Task: estimate the r2SCAN on HSE06 geometries result for the Mg–N complex (Mg_Hf–N_O) in o-hafnium oxide (space group Pca2₁, no. 29) (charge +2, spin 1/2, on the O site with 3 Hf at a mean 2.10 Å, about C1 symmetry, nucleus: O with 4 Hf at 2.10 to 2.34 Å, 3.63 Å from the atom with the most spin) (remark: the electron may be partly the host's own; in a test radical the isotropic part was over 25% off the all-electron value).
Answer: isotropic part of the ¹⁷O hyperfine tensor -3.62 MHz and ¹⁷O dipolar hyperfine coupling T (A∥ = a_iso + 2T) -1.60 MHz

Task: estimate the HSE06 result for the Ga–Mg complex (Ga_Al–Mg_Al) in theta-alumina (charge +1, spin 1, on the Al site with 4 O at a mean 1.77 Å and the Al site with 6 O at a mean 1.93 Å, about C1 symmetry, nucleus: O with 3 Al at 1.77 to 1.87 Å, 2.63 Å from the atom with the most spin).
Answer: isotropic part of the ¹⁷O hyperfine tensor -5.13 MHz, ¹⁷O dipolar hyperfine coupling T (A∥ = a_iso + 2T) -5.17 MHz, ¹⁷O CQ 3.81 MHz, EFG asymmetry parameter η 0.38, Voronoi spin population of the atom 0.057 electrons and s-orbital spin population in the atom's PAW sphere 0.002 electrons